DFT results

1. ordered In0.5Al0.5N (space group Pmn2_1), neutral N self-interstitial, supercell size: 32 atoms: DFT (r2SCAN) total magnetization of the cell 1 μ_B, maximum local spin moment 0.339 μ_B